Computed values

an O vacancy with 2 N in place of 2 O beside it near the interface of amorphous HfO2 on amorphous In2O3, 2.0 Å into the amorphous HfO2 from interface 1
functional: HISS
remark: one site in one model; a metastable level in HSE06; a nearby site is lower; a lower state of another sort isn't counted; includes a wider rearrangement of the stack; an unsure charge correction; the same calculation in HSE06 missed its lab check
E_t − E_v (+5/+4), a-In₂O₃: 2.49 eV